Computed values

## tetragonal Ge1 Ni9 Ti2 (space group P4/mmm, no. 123)
DFT-r2SCAN results
orbital-resolved DOS at E$_{F}$ for Ti 3d (eV⁻¹ per Ti atom): 0.15
orbital-resolved DOS at E$_{F}$ for Ni 3d (eV⁻¹ per Ni atom): 0.16
orbital-resolved DOS at E$_{F}$ for Ge 4s (eV⁻¹ per Ge atom): 0.012
orbital-resolved DOS at E$_{F}$ for Ge 4p (eV⁻¹ per Ge atom): 0.28

## orthorhombic Ag5 Al5 Ba1 La1 (space group Pmmm, no. 47)
DFT-r2SCAN results
real dielectric function ε$_{1}$(633 nm): -4.6
dielectric loss factor ε″ at 633 nm wavelength: 23

## orthorhombic As1 V5 (space group Cmmm, no. 65)
DFT-r2SCAN results
d$_{NN}$(V–V): 2.53 Å
V–As nearest-neighbor distance: 2.60 Å

## triclinic C$_{15}$H$_{13}$ClN$_{4}$O (space group P$\bar{1}$, no. 2)
r2SCAN+rVV10 results
electric field gradient V$_{zz}$ at O: 12.3 ×10²¹ V/m²
(V$_{xx}$ − V$_{yy}$)/V$_{zz}$ at the O site: 0.72
O NQCC (absolute value): 7.60 MHz
highest pure quadrupole resonance frequency of oxygen: 2.11 MHz
electric field gradient V$_{zz}$ at Cl: 34.5 ×10²¹ V/m²
(V$_{xx}$ − V$_{yy}$)/V$_{zz}$ at the Cl site: 0.09

## Ba6SrIr (space group C2/c)
DFT-r2SCAN results
fractional change in magnetic moment per fractional change in volume: -0.72
incompressibility K: 9.3 GPa

## rhombohedral Rh4 Sc1 Sn2 (space group R$\bar{3}$m, no. 166)
DFT-r2SCAN results
N(E$_{F}$) including spin-orbit coupling: 0.26 per eV per atom

## monoclinic Ni2 Sc2 Zr3 (space group C2/m, no. 12)
DFT-r2SCAN results
intensity reflection coefficient at 450 nm: 53 %
intensity reflection coefficient at 550 nm: 56 %
intensity reflection coefficient at 633 nm: 58 %
intensity reflection coefficient at 650 nm: 57 %

## WCr4Ir (space group F-43m)
DFT-r2SCAN results
imaginary part of the interband dielectric function at 3 eV: 20
imaginary part of the interband dielectric function at 5 eV: 19

## orthorhombic La2 Pt3 Zn5 (space group Ibam, no. 72)
DFT-r2SCAN results
La 5d electron count per atom (filled states): 2.4
occupied La 5d band center relative to the Fermi level: -2.58 eV
La 4f electron count per atom (filled states): 0.2
occupied La 4f band center relative to the Fermi level: -2.02 eV
Pt 5d electron count per atom (filled states): 9.2
occupied Pt 5d band center relative to the Fermi level: -3.35 eV

## triclinic O1 Pt1 Zr6 (space group P$\bar{1}$, no. 2)
DFT-r2SCAN results
elastic tensor component C$_{45}$: 1.0 GPa
elastic tensor component C$_{46}$: -2.6 GPa
elastic tensor component C$_{56}$: 12.2 GPa

## tetragonal Cu1 In1 Pd2 (space group P4/mmm, no. 123)
DFT-r2SCAN results
volume: 15 Å³ per atom

## orthorhombic Lu3 O7 Ru1 (space group Amm2, no. 38)
DFT-r2SCAN results
largest sphere-integrated spin magnetic moment: 1.51 μB
energy of the lowest competing magnetic order relative to the lowest altermagnetic order: -0.2 meV per magnetic atom

## orthorhombic Cu3 Se2 Ta1 Te2 (space group Cmm2, no. 35)
r2SCAN+rVV10 results
electric field gradient V$_{zz}$ at Se: -9.18 ×10²¹ V/m²
(V$_{xx}$ − V$_{yy}$)/V$_{zz}$ at the Se site: 0.02

## Ba2Cd(HPO4)2(H2PO4)2 (space group P21/c)
r2SCAN with spin–orbit coupling results
spin-orbit-induced spin splitting in the valence band: 0.00 meV
linear spin-splitting coefficient for holes: 0.00 eV Å
magnitude of the conduction-band spin splitting: 0.00 meV
conduction-band spin-splitting constant α: 0.00 eV Å

## monoclinic Ni2 O10 P2 U1 (space group C2/m, no. 12)
r2SCAN+U shifted to the HSE06 gap results
zero-frequency electronic refractive index: 1.86
high-frequency dielectric constant: 3.45
refractive index at 589 nm: 1.90
long-wavelength birefringence: 0.121
birefringence at 589 nm: 0.125
V$_{d}$: 25

## cubic Mg1 Rh1 Sb1 (space group F$\bar{4}$3m, no. 216)
DFT-r2SCAN results
ratio of absorption cross-section to particle volume for a small sphere suspended in water at wavelengths of 400 to 700 nm: 40 μm²/μm³
ratio of absorption cross-section to particle volume for a small sphere suspended in water at wavelengths of 700 to 1350 nm: 6.7 μm²/μm³